Simulation summary

monoclinic Ni7Pd3 [C2/m, #12] by EAM (force field) -> bulk modulus B_0 150 GPa
tetragonal GaInAu2Te4 [I-42m, #121] by r2SCAN -> bulk modulus B_0 51 GPa
tetragonal Ge4RuCo4Ni [P4/mmm, #123] by PET-OMat-S (machine-learned potential) -> bulk modulus B_0 164 GPa
Ti2Zr2CN3 [R-3m] by PET-MAD-S 1.6 (machine-learned potential) -> bulk modulus B_0 249 GPa
orthorhombic AlGaCu2Se4 [Aem2, #39] by PET-OMat-S (machine-learned potential) -> bulk modulus B_0 60 GPa
hexagonal Zr4C2TeSe [P-6m2, #187] by PBEsol -> bulk modulus B_0 157 GPa
rhombohedral HgPtF6 [R-3, #148] by PBEsol -> bulk modulus B_0 32 GPa
orthorhombic Be3CdS3Se [Pmm2, #25] by PET-OMAD-S (machine-learned potential) -> bulk modulus B_0 79 GPa